DFT results

Q: What does r2SCAN+rVV10 give for La2BiSb4 (space group P-4m2, #115)?
A: The L* value is 72, the CIELAB a* is 4, the CIELAB b* is -5 and the CIELAB chroma C* is 6.

Task: estimate the r2SCAN+U result for Rb2UBr6 (space group P21/c, #14).
Answer: U spin moment magnitude (with SOC) 1.84 μB and spin contribution to the total magnetic moment with SOC 1.90 μB per formula unit

Q: What does r2SCAN+U give for V6O7F5 (space group C2, #5)?
A: The Fermi-level density of states is 0.21 per eV per atom.

Q: What does DFT (r2SCAN) give for Ca2MgH6 (space group P-3m1)?
A: The dNN(Mg–H) is 1.91 Å and the dNN(Ca–H) is 2.36 Å.

Task: estimate the r2SCAN+rVV10 result for CuPt-ordered In2SbAs (space group R3m).
Answer: imaginary part of the dielectric constant due to interband transitions at 0.5 eV 2.5, imaginary part of the dielectric constant due to interband transitions at 0.75 eV 2.5, imaginary part of the dielectric constant due to interband transitions at 1 eV 2.4, imaginary part of the dielectric constant due to interband transitions at 1.25 eV 2.7, imaginary part of the dielectric constant due to interband transitions at 1.5 eV 4.1 and imaginary part of the dielectric constant due to interband transitions at 2 eV 13

Task: estimate the DFT (r2SCAN) result for YHfCoAs2 (space group P63mc, #186).
Answer: formation energy from the elements -1.18 eV atom⁻¹

Task: estimate the DFT (r2SCAN) result for Ba2Au4Ge3Sb (space group P-4m2, #115).
Answer: formation energy from the elements -0.54 eV atom⁻¹

Q: What does DFT (r2SCAN) give for AgAl(SO4)2 (space group C2/m)?
A: The band-gap shift per unit pressure is 92.6 meV/GPa, the theoretical derivative of the band gap with respect to ln V is -3.31 eV and the K is 35.8 GPa.

Task: estimate the DFT (r2SCAN) result for BaAu12 (space group I4/mmm, #139).
Answer: V/N 19.8 Å³ per atom

Task: estimate the DFT (r2SCAN) result for HfMnFe (space group Imma, #74).
Answer: reflectance at 450 nm 58 %, reflectance at 550 nm 60 %, reflectance at 633 nm 58 % and reflectance at 650 nm 57 %

Q: What does DFT (r2SCAN) give for Hf3Pd3Sb4 (space group I-43d, #220)?
A: The VB1–VB2 splitting is 0.00 eV.

Task: estimate the hybrid DFT (HSE06) result for Zr3BSe2 (space group Fddd, #70).
Answer: theoretical electronic band gap 0.00 eV

Task: estimate the r2SCAN+U+rVV10 result for K2MgVBr6 (space group P21/c, #14).
Answer: μ_0M_s 0.13 T

Task: estimate the r2SCAN+rVV10 result for C9H14Br5Cu2N (space group P-1, #2).
Answer: Bader partial charge averaged over N sites -1.04 e, Bader partial charge averaged over H sites 0.08 e, Bader partial charge averaged over Cu sites 0.81 e, Bader partial charge averaged over C sites 0.08 e and Bader partial charge averaged over Br sites -0.49 e

Task: estimate the DFT (r2SCAN) result for Ba2Au4GaSi3 (space group P-4m2, #115).
Answer: elastic stiffness C11 131 GPa, elastic stiffness C12 46.6 GPa, elastic stiffness C13 65.5 GPa, elastic stiffness C33 117 GPa, elastic stiffness C44 51.3 GPa and elastic stiffness C66 29.3 GPa

Q: What does DFT (r2SCAN) give for Sc4HfRu (space group P4/mmm, #123)?
A: The orbital-resolved DOS at EF for Sc 3d (eV⁻¹ per Sc atom) is 0.78, the orbital-resolved DOS at EF for Hf 5d (eV⁻¹ per Hf atom) is 1.06 and the orbital-resolved DOS at EF for Ru 4d (eV⁻¹ per Ru atom) is 0.099.

Q: What does DFT (r2SCAN) give for Mg2TiZn3 (space group P4/mmm, #123)?
A: The imaginary part of the dielectric constant due to interband transitions at 0.5 eV is 74, the imaginary part of the dielectric constant due to interband transitions at 0.75 eV is 53, the imaginary part of the dielectric constant due to interband transitions at 1 eV is 43, the imaginary part of the dielectric constant due to interband transitions at 1.25 eV is 43, the imaginary part of the dielectric constant due to interband transitions at 1.5 eV is 34 and the imaginary part of the dielectric constant due to interband transitions at 2 eV is 25.

Q: What does r2SCAN shifted to the HSE06 gap give for Fr2LiGa3F12 (space group R-3m)?
A: The n∞ is 1.50, the ion-clamped dielectric constant is 2.24, the index of refraction at 589 nm is 1.50, the Δn (long-wavelength limit) is 0.011, the refractive-index anisotropy at 589 nm is 0.011 and the constringence is 94.

Q: What does DFT (r2SCAN) give for Sr6RuIr2O12 (space group C2/m, #12)?
A: The local magnetic moment on Ru is 1.14 μB and the local magnetic moment on Ir is 0.44 μB.

Task: estimate the r2SCAN+rVV10 result for SrSe2F10 (space group C2/c, #15).
Answer: me* 2.70 m0

Task: estimate the DFT (r2SCAN) result for ZnSeO4·H2O (space group C2/c).
Answer: elastic stiffness C44 22.3 GPa, elastic stiffness C55 34.3 GPa, elastic stiffness C66 18.5 GPa, elastic stiffness C15 -22.5 GPa, elastic stiffness C25 -9.5 GPa and elastic stiffness C35 -11.9 GPa

Q: What does DFT (r2SCAN) give for LaPdGeP (space group P4/nmm, #129)?
A: The V/N is 21.5 Å³ per atom.

Q: What does DFT (r2SCAN) give for BaCo2S3 (space group Cmcm, #63)?
A: The formation energy from the elements is -1.09 eV atom⁻¹.

Q: What does r2SCAN+rVV10 give for C14H15N5S2 (space group P-1, #2)?
A: The dNN(H–N) is 1.01 Å, the dNN(C–H) is 1.08 Å, the dNN(C–N) is 1.30 Å, the NN C–C separation is 1.39 Å and the dNN(C–S) is 1.66 Å.

Q: What does r2SCAN+rVV10 give for C14H14N2NiO5S2 (space group P-1, #2)?
A: The C 2p orbital occupancy per atom is 2.6, the occupied C 2p band center relative to the valence band maximum is -5.69 eV, the O 2p orbital occupancy per atom is 4.8, the occupied O 2p band center relative to the valence band maximum is -4.17 eV, the S 3p orbital occupancy per atom is 3.8 and the occupied S 3p band center relative to the valence band maximum is -3.16 eV.

Task: estimate the DFT (r2SCAN) result for Ca3Sc2ZrAs6 (space group C2/m, #12).
Answer: Sc 3d orbital occupancy per atom 1.7, Zr 4d orbital occupancy per atom 2.8, As 4s orbital occupancy per atom 1.7, barycentre of the filled part of the As 4s band referenced to the Fermi energy -9.77 eV, As 4p orbital occupancy per atom 4.3 and barycentre of the filled part of the As 4p band referenced to the Fermi energy -1.62 eV

Task: estimate the r2SCAN shifted to the HSE06 gap result for K3VMo3O13·2H2O (space group C2/m).
Answer: n∞ 1.93, ion-clamped dielectric constant 3.74, index of refraction at 589 nm 1.99, Δn (long-wavelength limit) 0.035, refractive-index anisotropy at 589 nm 0.035 and constringence 25

Q: What does hybrid DFT (HSE06) give for LaEu4O5 (space group I4/mmm, #139)?
A: The theoretical electronic band gap is 0.00 eV.

Task: estimate the r2SCAN+rVV10 result for BaUTe6 (space group P21/c).
Answer: magnetic moment 0.00 μ_B/atom

Q: What does r2SCAN+U shifted to the HSE06 gap give for LaCr4Am3O12 (space group Pm, #6)?
A: The n∞ is 2.24, the ion-clamped dielectric constant is 5.02, the index of refraction at 589 nm is 2.34, the Δn (long-wavelength limit) is 0.044, the refractive-index anisotropy at 589 nm is 0.071 and the constringence is 12.

Task: estimate the DFT (r2SCAN) result for La3Cu4Zn4 (space group Immm, #71).
Answer: mean La Bader volume 23.2 Å^3, mean Cu Bader volume 19.4 Å^3 and mean Zn Bader volume 18.7 Å^3

Q: What does DFT (r2SCAN) give for lithium aluminum oxide (LiAlO2) (space group P41212, #92)?
A: The hole effective mass mh* in the (001) plane is 3.0 m0 and the hole effective mass along the c axis is 4.2 m0.